DFT results

InZnGeAs₃ (space group #8), O substitutional on As, 2a site at (0.83, 0, 0.6) by r²SCAN+rVV10 with HSE06 band edges -> transition level above valence band (+1/0) 0.30 eV, transition level below conduction band (+1/0) 0.00 eV
alpha-quartz germanium dioxide (space group #152), Hf substitutional on Ge by PBE0 -> transition level above valence band (+1/0) 0.59 eV
AlSnSbO6 (space group P-31c), Mg on Al's site by r²SCAN with HSE06 band edges (remark: further charges may be stable) -> transition level above valence band (0/-1) 1.27 eV, transition level below conduction band (0/-1) 2.29 eV
sapphire (alumina), Y–N complex (Y_Al–N_O) by r2SCAN -> transition level above valence band (+1/0) 0.84 eV, transition level above valence band (0/-1) 2.57 eV
monoclinic HfO2 (space group P21/c), Ba on Hf's site next to La on Hf's site by r2SCAN (remark: the host may rearrange around Ba_Hf–La_Hf(0); the host may rearrange around Ba_Hf–La_Hf(-1)) -> transition level above valence band (0/-1) 0.27 eV
ordered Cu₃Ta₀.₅Nb₀.₅Se₄ (space group #216), Ni substitutional on Nb by r²SCAN with HSE06 band edges -> transition level above valence band (+1/0) 0.56 eV, transition level below conduction band (+1/0) 1.74 eV, transition level above valence band (0/-1) 1.31 eV, transition level below conduction band (0/-1) 0.99 eV, transition level above valence band (-1/-2) 1.98 eV, transition level below conduction band (-1/-2) 0.32 eV
beta-gallium(II) sulfide, N substitutional on S by HSE06 -> transition level above valence band (0/-1) 0.58 eV, transition level below conduction band (0/-1) 1.82 eV
silver zinc phosphate (space group #4), N substitutional on O, 2a site at (0.23, 0.17, 0.68) by HSE06 (remark: further charges may be stable) -> transition level above valence band (0/-1) 2.12 eV, transition level below conduction band (0/-1) 1.77 eV
monoclinic ZrO2 (space group P21/c), C on O's site next to a vacancy of O by r2SCAN (remark: C_O–v_O(+6) may not be converged) -> transition level above valence band (+6/0) 1.82 eV
MgCdSi2As4 (space group I-4), Si vacancy, site 2d at 0 0.5 0.75 by HSE06 (remark: further charges may be stable) -> transition level above valence band (+2/0) 0.60 eV, transition level below conduction band (+2/0) 1.28 eV, transition level above valence band (0/-3) 1.47 eV, transition level below conduction band (0/-3) 0.41 eV, transition level above valence band (-3/-4) 1.74 eV, transition level below conduction band (-3/-4) 0.15 eV
Au₂SrS₂ (space group #141), Au self-interstitial by r²SCAN+rVV10 with HSE06 band edges -> transition level above valence band (+1/0) 1.67 eV, transition level below conduction band (+1/0) 0.76 eV, transition level above valence band (0/-1) 1.97 eV, transition level below conduction band (0/-1) 0.46 eV, transition level above valence band (-1/-2) 2.28 eV, transition level below conduction band (-1/-2) 0.15 eV
Sc₄Ba₃O₉ (space group #166), O monovacancy, Wyckoff position 18h (0.16, 0.84, 0.78) by r²SCAN with HSE06 band edges (remark: further charges may be stable) -> transition level above valence band (+2/+1) 3.26 eV, transition level below conduction band (+2/+1) 1.69 eV, transition level above valence band (+1/0) 3.86 eV, transition level below conduction band (+1/0) 1.09 eV
Sr₇HfB₆O₁₈ (space group #148), N substitutional on O, 18f lattice site located at 0.04, 0.16, 0.38 by DD-RSH-CAM -> transition level above valence band (+1/0) 2.04 eV, transition level below conduction band (+1/0) 6.25 eV, transition level above valence band (0/-1) 3.95 eV, transition level below conduction band (0/-1) 4.33 eV
CdZn3Te4 (space group P-43m), Li on Cd's site by r²SCAN+rVV10 with HSE06 band edges -> transition level above valence band (0/-1) 0.08 eV, transition level below conduction band (0/-1) 1.96 eV
post-aragonite barium carbonate, O self-interstitial by r²SCAN with HSE06 band edges (remark: further charges may be stable) -> transition level above valence band (0/-1) 2.06 eV, transition level below conduction band (0/-1) 4.42 eV, transition level above valence band (-1/-2) 2.32 eV, transition level below conduction band (-1/-2) 4.15 eV
zirconium disulfide (space group #186), Li in an interstitial position by r²SCAN+rVV10 with HSE06 band edges -> transition level above valence band (+1/0) 1.76 eV, transition level below conduction band (+1/0) 0.02 eV